Calculated properties

Compound & Symmetry & System & experimental value & Functional & Remark & E_form [eV per atom] \\
\hline
HgZn3Se2Te2 & Pm & - & - & LDA & doubtful: it includes the strain energy of another functional's geometry & -0.4 \\
CdTe & - & - & formation enthalpy = -24.1 kcal/mol & MACE-MPA-0 (machine-learned potential) & - & -0.5 \\
rock-salt HfN & - & - & formation enthalpy = -88.24 kcal/mol (cubic) & RPBE & - & -1.7 \\
IrRhNiAl3 & P3m1, no. 156 & - & - & MACE-MPA-0 (machine-learned potential) & - & -0.9 \\
Tl5Ga3 & C2/m, no. 12 & - & - & LDA & - & 0.1 \\
InTe3 & R3m, no. 160 & - & - & PET-MAD-S 1.6 (machine-learned potential) & - & 0.0 \\
Ta3Al3C5 & P63/mmc & - & - & PET-MAD-S 1.6 (machine-learned potential) & - & -0.4 \\
GeSi2O6 & C222, no. 21 & - & - & PBEsol & - & -2.4 \\
W4S3Se4Te & P3m1, no. 156 & - & - & PET-OMAD-S (machine-learned potential) & doubtful: it includes the strain energy of another functional's geometry & -0.6 \\
CoAgAl2 & P4/mmm, no. 123 & - & - & MACE-MPA-0 (machine-learned potential) & not the ground state & -0.2 \\
In2Al2As2SbP & P1, no. 1 & ordered P1 structure with 67% unlike-atom pairs & - & PBEsol & doubtful: it includes the strain energy of another functional's geometry & -0.2 \\
Ag3CuSn2 & Immm, no. 71 & - & - & r2SCAN & - & 0.1 \\